| compound | symmetry | system | theory | result |
|---|---|---|---|---|
| Ag1 La3 (100) surface | P4/mmm, No. 123 | terminated by 2 La, with LaAg beneath and, on the other side, LaAg-terminated, with 2 La beneath | DFT-r2SCAN | surface energy averaged over both terminations 0.85 J/m2; average isotropic surface stress (positive = tensile) 0.7 N/m |
| Ag2ZnAlF7 | Imma | (110) surface, ending in half a plane of F over F and F | DFT-r2SCAN | surface energy averaged over both terminations 0.62 J/m2; energy of occupied surface states above the valence band maximum 0.31 eV; average isotropic surface stress (positive = tensile) 1.1 N/m |
| LaAl | Cmcm | (110) surface, ending in La over La and, on the other side, ending in Al over La | DFT-r2SCAN | surface energy averaged over both terminations 1.11 J/m2; average isotropic surface stress (positive = tensile) 0.9 N/m |
| Al1 N1 Y3 (100) surface | Pm-3m, No. 221 | YAl-terminated, with Y₂N beneath and, on the other side, Y₂N-terminated, with YAl beneath | DFT-r2SCAN | surface energy averaged over both terminations 1.20 J/m2; average isotropic surface stress (positive = tensile) 1.6 N/m |
| Ag1 Cu2 Mn1 Se4 (101) surface | I-42m, No. 121 | Ag-terminated, with Se beneath and, on the other side, Se-terminated, with Cu beneath | DFT-r2SCAN | surface energy averaged over both terminations 0.38 J/m2; average isotropic surface stress (positive = tensile) 0.0 N/m |
| Ta3GaC2 | P63/mmc | (0001) surface, ending in Ga over Ta and, on the other side, ending in Ta over C | DFT-r2SCAN | surface energy averaged over both terminations 2.56 J/m2; average isotropic surface stress (positive = tensile) 1.0 N/m |
| BaNi2Al5 | Immm | (011) surface, ending in Ba over Al and, on the other side, ending in Al over Ni | DFT-r2SCAN | surface energy averaged over both terminations 1.32 J/m2; average isotropic surface stress (positive = tensile) 0.4 N/m |
| L12 Mg₃In (110) surface | Pm-3m, No. 221 | terminated by 2 Mg, with MgIn beneath and, on the other side, MgIn-terminated, with 2 Mg beneath | DFT-r2SCAN | surface energy averaged over both terminations 0.75 J/m2; average isotropic surface stress (positive = tensile) 1.0 N/m |
| Be1 P4 Si2 Zn1 (001) surface | I-4, No. 82 | terminated by a half-occupied layer of ZnSi, with 2 P beneath | DFT-r2SCAN | surface energy averaged over both terminations 1.38 J/m2; depth of empty surface states below the conduction band minimum 0.71 eV; average isotropic surface stress (positive = tensile) 1.8 N/m |
| La2 Ni4 Sb3 Sn1 (100) surface | P-4m2, No. 115 | LaNi₂Sb₂-terminated, with LaNi₂SnSb beneath and, on the other side, LaNi₂SnSb-terminated, with LaNi₂Sb₂ beneath | DFT-r2SCAN | surface energy averaged over both terminations 0.96 J/m2; average isotropic surface stress (positive = tensile) 2.1 N/m |
| Fe2 Mo1 V5 (101) surface | I4/mmm, No. 139 | V₃Fe-terminated, with V₂MoFe beneath and, on the other side, V₂MoFe-terminated, with V₃Fe beneath | DFT-r2SCAN | surface energy averaged over both terminations 2.68 J/m2; average isotropic surface stress (positive = tensile) 1.1 N/m |
| B1 Rh6 Sn4 (0001) surface | P6₃/mmc, No. 194 | terminated by 3 Rh, with Sn beneath and, on the other side, terminated by 2 Sn, with 3 Rh beneath | DFT-r2SCAN | surface energy averaged over both terminations 1.55 J/m2; average isotropic surface stress (positive = tensile) 1.4 N/m |
| Be1 Cd3 Te4 (110) surface | P-43m, No. 215 | Te-terminated, with 2 Cd beneath and, on the other side, CdBeTe₂-terminated, with Te beneath | r2SCAN+rVV10 | surface energy averaged over both terminations 0.39 J/m2; average isotropic surface stress (positive = tensile) 0.3 N/m |
| MgHfZn4 | P6/mmm | (0001) surface, ending in 2 Zn over Hf and, on the other side, ending in Mg over 2 Zn | DFT-r2SCAN | surface energy averaged over both terminations 1.10 J/m2; average isotropic surface stress (positive = tensile) 0.6 N/m |
| ScFe4Al8 | I4/mmm | (101) surface, ending in Al over Fe2Al2 and, on the other side, ending in Al over ScFe2Al2 | DFT-r2SCAN | surface energy averaged over both terminations 1.89 J/m2; average isotropic surface stress (positive = tensile) 0.7 N/m |
| Li3 O31 Ta12 (001) surface | Pm, No. 6 | O-terminated, with LiTaO₂, TaO, O and O beneath and, on the other side, O-terminated, with O and Ta₂O₂ beneath | DFT-r2SCAN | surface energy averaged over both terminations 1.00 J/m2; average isotropic surface stress (positive = tensile) 2.6 N/m |